Crystal	Symmetry	System	Functional	Remark	Result
monoclinic SbSe4Te	P2/m	-	r2SCAN+D3(BJ)	-	density of states N(E) averaged over approximately EF ± 0.4 eV 0.344 states/eV per atom; ΔE relative to the C2/c configuration -0.426 meV/atom
TaV3Pd4	Amm2	-	PBEsol	-	density of states N(E) averaged over approximately EF ± 0.4 eV 0.900 states/eV per atom; ΔE relative to the I4mm configuration -13.40 meV/atom
orthorhombic PtY2	Pnma	-	TPSS	-	density of states N(E) averaged over approximately EF ± 0.4 eV 0.947 states/eV per atom
tetragonal CuNiPt4W2	P4/nmm	-	r²SCAN	-	density of states N(E) averaged over approximately EF ± 0.4 eV 0.630 states/eV per atom
tetragonal MoPd9Ta2	P4/mmm	-	MVS	-	density of states N(E) averaged over approximately EF ± 0.4 eV 0.636 states/eV per atom; spin polarisation of the electronic states near the Fermi level 38.78 %; largest on-site spin moment 2.836 Bohr magnetons
hexagonal Hf3NbSe8	P-6m2	-	MS-PBEl	-	density of states N(E) averaged over approximately EF ± 0.4 eV 0.382 states/eV per atom
HfCo4Ge6	I-42m	-	BLYP	doubtful: the average over energy may be far from the value at the Fermi level itself, and can even change the other way	density of states N(E) averaged over approximately EF ± 0.4 eV 0.519 states/eV per atom
tetragonal Au12Mg3W	P4/mmm	-	r²SCAN	-	density of states N(E) averaged over approximately EF ± 0.4 eV 0.540 states/eV per atom
monoclinic PtSe6V2	C2/m	ferromagnetic order	rev-vdW-DF2	-	density of states N(E) averaged over approximately EF ± 0.4 eV 0.574 states/eV per atom; spin polarisation of the electronic states near the Fermi level -6.76 %; largest on-site spin moment 0.486 Bohr magnetons
hexagonal BCOs2	P-6m2	-	r²SCAN	doubtful: the average over energy may be far from the value at the Fermi level itself, and can even change the other way	density of states N(E) averaged over approximately EF ± 0.4 eV 0.336 states/eV per atom
tetragonal CoMgMnPt	P-42m	biaxially strained by +1% in the (100) plane	HSE06	-	density of states N(E) averaged over approximately EF ± 0.4 eV 0.384 states/eV per atom; spin polarisation of the electronic states near the Fermi level -35.08 %; largest on-site spin moment 4.267 Bohr magnetons; energy difference ΔE with respect to the unstrained lattice 1.042 meV/atom; mean biaxial stress (tension positive) 1.147 GPa
monoclinic Pt4S3Se3Te2	Cm	-	MS1	-	density of states N(E) averaged over approximately EF ± 0.4 eV 0.281 states/eV per atom